DFT results

TiSn (Pnma) by r²SCAN => formation energy -0.19 eV/atom
CoF6PbZn (P-31c, #163) by r2SCAN+U => energy above hull 19 meV/atom, density 5.66 g/cm³, formation energy with spin-orbit coupling -2.455 eV/atom
Li4S8UY3 (R-3m, #166) by HSE => calculated band gap 0.59 eV
CeCl6NaRb (P-31c, #163) by r2SCAN+rVV10 shifted to the HSE06 gap => refractive index at 589 nm (across c) 1.75, refractive index at 589 nm (along c) 1.74
CaNi4Sc (F-43m, #216) by r²SCAN => unscreened plasma energy of free electrons 3.69 eV, lowest plasmon 9.56 eV, plasmonic quality −ε1/ε2 at 633 nm 0.23, sunlight absorbed by an opaque piece 36 %, daylight through a 10 nm film 24 %, mean interband ε2 from 800 to 2500 nm 49
Na2MnHfTe4 (P2/m) by r2SCAN+rVV10 => mean spins with what they induce (Mn) 5 μB
GaNdNi (Pnma, #62) by r²SCAN => mean Bader charge (Nd) 1.30 e, mean Bader charge (Ni) -0.80 e, mean Bader charge (Ga) -0.50 e
Fe3Sc2Si (R-3m, #166) by r²SCAN => electrons per atom (filled shells, Sc 3d) 2.0, band centre from the Fermi level (filled shells, Sc 3d) -1.85 eV, electrons per atom (filled shells, Fe 3d) 6.8, band centre from the Fermi level (filled shells, Fe 3d) -2.33 eV, electrons per atom (filled shells, Si 3p) 3.3, band centre from the Fermi level (filled shells, Si 3p) -3.68 eV
Au2BaGeTe4 (I222, #23) by r2SCAN+rVV10 => volume 32.8 Å³/atom
Ge3SSc8Te4 (R-3m, #166) by r²SCAN => plasma frequency 3.08 eV, rms Fermi velocity 4.97 ×10⁵ m/s, resistivity times mean free path 26.8 ×10⁻¹⁶ Ω m², lowest plasma frequency 2.58 eV, highest plasma frequency 3.30 eV, resistivity times mean free path along best axis 24.0 ×10⁻¹⁶ Ω m²
defect chalcopyrite Ga2S4Zn by r2SCAN shifted to the HSE06 gap => refractive index at 589 nm (across c) 2.43, refractive index at 589 nm (along c) 2.44
Se4TeV (C2/m, #12) by r2SCAN+rVV10 => states at the Fermi level 0.18 per eV per atom
C12H11IO4 (P-1, #2) by r2SCAN+rVV10 => energy above hull 251 meV/atom, cohesive energy 4.93 eV/atom, density 2.02 g/cm³, formation energy with spin-orbit coupling -0.248 eV/atom
CuNiPtSn (Pmmm, #47) by r²SCAN => quadrupole coupling size (Cu) 26.4 MHz, highest NQR line (Cu) 13.5 MHz, field gradient Vzz (Sn) -4.72 ×10²¹ V/m², field gradient's asymmetry (Sn) 0.11
Rh2HfGe (I4/mmm) by r²SCAN => electrons per atom (filled shells, Ge 4p) 2.9, band centre from the Fermi level (filled shells, Ge 4p) -4.49 eV
KDy(CO3)2 (C2/c) by r²SCAN => distance to the next valence band 0.37 eV
GaSnON (Pca21) by r2SCAN+rVV10 => shear modulus 28.8 GPa, Young's modulus 71.3 GPa, Poisson ratio 0.24, density 5.81 g/cm³, hydrostatic bulk modulus 36.4 GPa, universal anisotropy index 4.7
Ru4YZr (F-43m, #216) by r²SCAN => permittivity at 633 nm (ε1) -19, permittivity at 633 nm (ε2) 57
AgMgZn2 (I-4m2, #119) by r²SCAN => field gradient Vzz (Mg) 0.42 ×10²¹ V/m², field gradient's asymmetry (Mg) 0.00, quadrupole coupling size (Mg) 2.04 MHz, highest NQR line (Mg) 0.613 MHz, field gradient Vzz (Ag) 0.64 ×10²¹ V/m², field gradient's asymmetry (Ag) 0.00
InNi2SbZr2 (Pm, #6) by HSE => calculated band gap 0.35 eV
Ca5RhPd2 (Pbam) by r²SCAN => permittivity at 633 nm (ε1) -3.6, permittivity at 633 nm (ε2) 13
YCrC2 (P63/mmc) by r²SCAN => Curie Weiss temperature -385 K
AlCa2Pd4Si3 (P-4m2, #115) by r²SCAN => absorption of a small sphere in water (400 to 700 nm) 33 μm²/μm³, absorption of a small sphere in water (700 to 1350 nm) 4.8 μm²/μm³
HgH2SCl2 (Cmc21) by r2SCAN+rVV10 => distance to the next valence band 0.04 eV